## Be$_{7}$Mn$_{6}$ (I4/mmm)
r2SCAN results
crystallographic density D$_{x}$: 5.01 g cm⁻³
decomposition energy (negative if stable): 78 meV per atom
atomisation energy per atom: 3.65 eV per atom
DOS(E$_{F}$): 0.30 per eV per atom

## Ba2Ir3In (R-3m)
r2SCAN results
crystallographic density D$_{x}$: 12.26 g cm⁻³
decomposition energy (negative if stable): 250 meV per atom
atomisation energy per atom: 4.83 eV per atom
DOS(E$_{F}$): 0.49 per eV per atom

## AgAsSe$_{2}$ (P2$_{1}$/c)
r2SCAN results
crystallographic density D$_{x}$: 5.08 g cm⁻³
decomposition energy (negative if stable): 40 meV per atom
atomisation energy per atom: 2.81 eV per atom

## TaTl$_{3}$S$_{4}$ (I$\bar{4}$3m)
optB86b-vdW results
crystallographic density D$_{x}$: 6.78 g cm⁻³
decomposition energy (negative if stable): -33 meV per atom

## Ir$_{2}$V$_{2}$Ti$_{3}$Ge (P$\bar{4}$m2)
PBE results
crystallographic density D$_{x}$: 9.83 g cm⁻³
decomposition energy (negative if stable): 174 meV per atom
atomisation energy per atom: 6.14 eV per atom
DOS(E$_{F}$): 0.61 per eV per atom

## Be$_{4}$Co$_{3}$B$_{3}$ (P6$_{3}$mc)
PBE results
crystallographic density D$_{x}$: 5.07 g cm⁻³
atomisation energy per atom: 5.16 eV per atom
DOS(E$_{F}$): 0.08 per eV per atom

## Pt$_{6}$LaB$_{4}$ (P6/mmm)
LDA results
crystallographic density D$_{x}$: 13.59 g cm⁻³
DOS(E$_{F}$): 0.29 per eV per atom

## YMgAu (P-62m)
r2SCAN results
crystallographic density D$_{x}$: 7.58 g cm⁻³
decomposition energy (negative if stable): -54 meV per atom
atomisation energy per atom: 3.82 eV per atom
DOS(E$_{F}$): 0.70 per eV per atom

## Bi3NF6 (Pbcm)
r2SCAN+rVV10 results
crystallographic density D$_{x}$: 8.71 g cm⁻³
decomposition energy (negative if stable): 104 meV per atom
atomisation energy per atom: 3.81 eV per atom

## BeF2 (P6222)
r2SCAN results
crystallographic density D$_{x}$: 2.15 g cm⁻³
decomposition energy (negative if stable): 10 meV per atom
atomisation energy per atom: 5.34 eV per atom
experiment: BeF2 (amorphous, glass): density 1.99 g/cm³; BeF2 (phase not stated): cohesive energy 5.13 eV per atom (heats of formation)

## Zr$_{3}$O (P$\bar{3}$1m)
r2SCAN results
crystallographic density D$_{x}$: 6.65 g cm⁻³
decomposition energy (negative if stable): 46 meV per atom
atomisation energy per atom: 6.45 eV per atom
DOS(E$_{F}$): 0.69 per eV per atom

## Hg$_{2}$O (P3$_{1}$12)
r2SCAN+rVV10 results
crystallographic density D$_{x}$: 11.99 g cm⁻³
atomisation energy per atom: 1.72 eV per atom